First-principles data

Task: estimate the DFT-LDA result for Ge substituting for Al (next to 2 Ir and 6 Rh) in IrRh2Al3 in C2/m (1 in 12).
Answer: substitution energy 1.85 eV

Task: estimate the PET-OMat-S (machine-learned potential) result for Ti substituting for Bi (site 2 of 2) in ZnBi2SnO6 in R3 (1 in 8).
Answer: substitution energy -3.51 eV

Q: What does PBE+D3 give for Bi on the Te site in Sn2S2SeTe in P3m1, #156 (1 in every 4, with -0.75% equibiaxial strain parallel to (0001) in the ordered crystal's frame)?
A: The substitution energy is -0.30 eV.

Task: estimate the r2SCAN meta-GGA result for Hg on the Al site in AlB2P3 in Cmc21, #36 (on 1 of 12 sublattice sites) (remark: doubtful: it includes the strain energy of another functional's geometry).
Answer: substitution energy 2.66 eV

Task: estimate the MACE-MPA-0 (machine-learned potential) result for Bi on the Sn site in Ba2TiSnO6 in Fm-3m, #225 (on 1 of 4 sublattice sites).
Answer: substitution energy 2.46 eV

Task: estimate the DFT (PBEsol) result for O on the N site (site 3 of 3) in Ga2Al2N3P in Pm, #6 (on 1 of 12 sublattice sites) (remark: doubtful: it includes the strain energy of another functional's geometry).
Answer: substitution energy -1.04 eV

Q: What does RPBE+D3 give for Si on the B site (next to 6 B) in boron subarsenide in R-3m, #166 (on 1 of 24 sublattice sites) (remark: doubtful: it includes the strain energy of another functional's geometry)?
A: The substitution energy is 2.20 eV.

Q: What does PET-OMat-S (machine-learned potential) give for Al on the Si site in CoNiSi4 in P4/mmm, #123 (1-in-16 doping, with -1% equibiaxial strain parallel to (001))?
A: The substitution energy is -0.15 eV.

Task: estimate the DFT (PBEsol) result for Ga at a substitutional site (site 1 of 2) in elemental silicon-XII (on 1 of 32 sublattice sites).
Answer: substitution energy 0.47 eV

Q: What does MACE-MPA-0 (machine-learned potential) give for Sb substituting for Te in a sheet of HfTe2 (1 in 24)?
A: The substitution energy is 1.59 eV.

Q: What does DFT (PBEsol) give for Ga on the Si site (next to 3 Ge, 2 Si and 5 W) in W3GeSi5 in Fmm2, #42 (on 1 of 15 sublattice sites)?
A: The substitution energy is 0.55 eV.

Task: estimate the MACE-MPA-0+D3(BJ) (machine-learned potential) result for P substituting for S in orthorhombic SiS2 in Ibam (1 in 24).
Answer: substitution energy 1.82 eV

Q: What does rVV10 give for P on the Se site in 2H-tungsten(IV) selenide in P63/mmc, #194 (on 1 of 16 sublattice sites) (remark: doubtful: it includes the strain energy of another functional's geometry)?
A: The substitution energy is 1.03 eV.

Q: What does r2SCAN meta-GGA give for Cd substituting for In in InGa2PAs2 in P3m1 (1 in 4)?
A: The substitution energy is 0.75 eV.

Q: What does AM05 give for Sn on the Ga site in gallium mononitride in Cmc21, #36 (1-in-16 doping, with -1.2% equibiaxial strain parallel to (11-20)) (remark: doubtful: it includes the strain energy of another functional's geometry)?
A: The substitution energy is 3.18 eV.

Q: What does PBE+D3(BJ) give for Cl on the Se site in vanadium(IV) selenide in P-3m1, #164 (on 1 of 18 sublattice sites)?
A: The substitution energy is -0.96 eV.

Task: estimate the DFT (PBEsol) result for Si on the P site (site 4 of 5) in B6P5As in Cm, #8 (on 1 of 15 sublattice sites) (remark: doubtful).
Answer: substitution energy 1.62 eV

Q: What does PET-MAD-S 1.6 (machine-learned potential) give for Br substituting for S (site 2 of 3) in TiSn3S4Se4 in Cm (1 in 8)?
A: The substitution energy is -0.73 eV.

Task: estimate the PET-OMat-S (machine-learned potential) result for Y substituting for Zr in ZrO2 in Ccce (under +2% of biaxial strain in the (110) plane, 1 in 8) (remark: doubtful).
Answer: substitution energy 2.06 eV

Q: What does MACE-MPA-0 (machine-learned potential) give for Hf substituting for Nb (site 2 of 2) in TaNb3N4 in P-6m2 (1 in 12)?
A: The substitution energy is -0.61 eV.

Task: estimate the r2SCAN meta-GGA result for Cl on the O site (site 4 of 4) in Re3MoO12 in P4/mmm, #123 (on 1 of 24 sublattice sites) (remark: doubtful).
Answer: substitution energy 2.48 eV

Q: What does DFT-LDA give for Sb on the Sn site in Sr3Sn2O7 in Cmcm, #63 (on 1 of 4 sublattice sites) (remark: doubtful: it includes the strain energy of another functional's geometry)?
A: The substitution energy is 1.52 eV.

Task: estimate the rev-vdW-DF2 result for Ta on the Mo site in WMoSTe3 in P3m1, #156 (on 1 of 4 sublattice sites) (remark: doubtful).
Answer: substitution energy -0.74 eV

Q: What does vdW-DF-cx give for Re on the Mo site in TaMoS4 in P-6m2, #187 (on 1 of 4 sublattice sites)?
A: The substitution energy is 1.43 eV.

Q: What does DFT (PBE) give for Nb on the Ti site in Hf2Ti2C3N in R-3m, #166 (on 1 of 8 sublattice sites)?
A: The substitution energy is 0.30 eV.

Q: What does DFT (PBE) give for Ga on the Zn site in Cd3ZnSe4 in P-43m, #215 (on 1 of 4 sublattice sites)?
A: The substitution energy is 0.81 eV.

Task: estimate the DFT-LDA result for Ga substituting for Ti in TiSiO4 in Cmmm (1 in 4).
Answer: substitution energy 5.17 eV

Task: estimate the DFT (PBE) result for Si on the As site in Hf3As2S3 in P-62m, #189 (on 1 of 6 sublattice sites).
Answer: substitution energy 1.29 eV

Q: What does DFT-LDA give for K on the Ba site (site 3 of 3) in Ba4Nb2O9 in P63/m, #176 (on 1 of 8 sublattice sites) (remark: doubtful: it includes the strain energy of another functional's geometry)?
A: The substitution energy is 4.58 eV.

Task: estimate the PET-OMat-S+D3(BJ) (machine-learned potential) result for In substituting for Ge (4-fold site) in Ge3Si3N8 in Imm2 (1 in 6).
Answer: substitution energy 2.69 eV

Task: estimate the DFT (PBE) result for Cu on the Pd site in PdCd3 in Pm-3m, #221 (on 1 of 8 sublattice sites) (remark: doubtful: it includes the strain energy of another functional's geometry).
Answer: substitution energy 1.14 eV

Q: What does r2SCAN meta-GGA give for Se on the Cl site in Ba2F2BrCl in P4mm, #99 (on 1 of 4 sublattice sites) (remark: doubtful: it includes the strain energy of another functional's geometry)?
A: The substitution energy is 3.29 eV.